Relaxed structures from a DFT study of the reaction Rh(CH2CHCH2)(CO)2* → Rh(CO)2* + CH2CHCH2* on Si-terminated MnP-type RhSi(011) (axes b < a < c) precovered with 7.6 CH3 per nm²

They can include metastable forms and reference structures, such as a clean host or a free molecule. Learned potentials proposed many of the starting structures, and made any amorphous part.

A slab (C12H36Rh48Si48), relaxed in rev-vdW-DF2 with the first 48 atoms held:
144
Lattice="13.2151 0 0 -5.5688 11.9845 0 0 0 25" pbc="T T F"
Si 12.645 1.027 6
Si 5.431 1.414 6
Si 7.949 4.023 6
Si 0.735 4.41 6
Si 3.253 7.019 6
Si 9.255 7.406 6
Si -1.443 10.016 6
Si 4.559 10.403 6
Rh 10.353 0.718 6.726
Rh 1.421 2.201 6.726
Rh 5.657 3.714 6.726
Rh 9.94 5.197 6.726
Rh 0.961 6.71 6.726
Rh 5.244 8.194 6.726
Rh -3.735 9.707 6.726
Rh 0.548 11.19 6.726
Rh 3.475 0.243 6.992
Rh 7.711 1.756 6.992
Rh -1.221 3.239 6.992
Rh 3.015 4.752 6.992
Rh 7.298 6.235 6.992
Rh -1.681 7.748 6.992
Rh 2.602 9.231 6.992
Rh 6.838 10.744 6.992
Si 3.701 2.543 7.718
Si 9.702 2.93 7.718
Si -0.995 5.539 7.718
Si 5.006 5.926 7.718
Si 7.524 8.535 7.718
Si 0.31 8.922 7.718
Si 2.828 11.531 7.718
Si -4.386 11.918 7.718
Si 0.161 2.173 8.795
Si 6.162 2.559 8.795
Si 8.68 5.169 8.795
Si 1.466 5.556 8.795
Si 3.984 8.165 8.795
Si -3.23 8.552 8.795
Si -0.712 11.161 8.795
Si 5.289 11.548 8.795
Rh 6.848 0.35 9.521
Rh 11.084 1.863 9.521
Rh 2.152 3.346 9.521
Rh 6.388 4.859 9.521
Rh -2.544 6.343 9.521
Rh 1.692 7.856 9.521
Rh 5.975 9.339 9.521
Rh -3.004 10.852 9.521
Rh 4.24 1.39 9.698
Rh -0.473 4.381 9.695
Rh 3.738 5.922 9.714
Rh -0.963 8.902 9.743
Rh 3.352 10.375 9.742
Rh 8.431 2.914 9.755
Rh 8.043 7.378 9.767
Rh 7.556 11.9 9.753
Si 1.951 1.073 10.428
Si 9.109 0.714 10.49
Si 4.422 3.711 10.453
Si 10.453 4.074 10.459
Si -0.286 6.71 10.464
Si 5.757 7.064 10.491
Si 8.237 9.703 10.491
Si 1.079 10.057 10.469
Si 0.889 3.423 11.648
Si 6.914 3.79 11.634
Si 9.469 6.391 11.643
Si 5.659 0.381 11.679
Si 11.614 0.807 11.679
Si 2.24 6.773 11.674
Si 4.811 9.402 11.654
Si -2.436 9.807 11.657
Rh -1.403 3.138 12.144
Rh 3.339 0.161 12.158
Rh 2.965 4.54 12.155
Rh 7.611 1.6 12.339
Rh 7.185 6.057 12.343
Rh -1.803 7.572 12.334
Rh 2.524 9.066 12.305
Rh 0.689 1.123 12.377
Rh 4.984 2.612 12.421
Rh 9.202 4.126 12.429
Rh 0.262 5.595 12.384
Rh 4.533 7.113 12.44
Rh 8.811 8.611 12.444
Rh -0.169 10.059 12.394
Rh 6.763 10.601 12.367
Rh 4.084 11.594 12.429
Si 2.686 2.296 13.009
Si -4.126 10.949 13.248
Si 9.919 1.938 13.284
Si 5.107 4.926 13.291
Si -1.944 5.208 13.294
Si 0.512 7.87 13.282
Si 6.559 8.274 13.32
Si 1.786 11.254 13.291
C 6.974 2.129 14.337
C 7.967 5.53 14.297
C -2.536 8.063 14.308
C 3.318 8.694 14.279
H 8.562 4.582 14.37
H -3.64 8.238 14.392
C 6.327 11.195 14.392
H 12.157 0.267 14.52
H 5.912 1.884 14.54
H 7.123 3.194 14.514
H 3.65 7.643 14.459
H 4.16 9.358 14.476
H 8.623 6.331 14.647
H -2.053 8.988 14.643
H 5.256 11.075 14.633
H 7.149 5.388 15.009
H -2.329 7.257 15.016
H 2.542 8.887 15.019
H 7.577 1.566 15.051
H 6.906 10.596 15.097
C -3.777 11.05 15.119
C 10.08 1.827 15.186
C 4.846 4.794 15.182
C -1.915 4.975 15.189
C 0.612 7.563 15.161
C 6.519 8.219 15.231
C 1.424 11.229 15.164
H -1.647 3.922 15.339
H 3.778 4.55 15.296
H -2.688 11.133 15.258
H 1.396 6.819 15.374
H 0.576 11.889 15.391
H 11.135 1.869 15.487
H -0.346 7.156 15.492
H 1.136 10.218 15.466
H -4.231 11.977 15.505
H 9.657 0.887 15.568
H 6.334 7.193 15.564
H 7.495 8.53 15.638
H 9.555 2.667 15.665
H 5.428 3.991 15.657
H 10.335 5.159 15.684
H -1.143 5.575 15.685
H 5.037 5.737 15.715
H 5.748 8.862 15.671
H -4.148 10.198 15.708
H 0.806 8.452 15.774
H 2.282 11.54 15.781
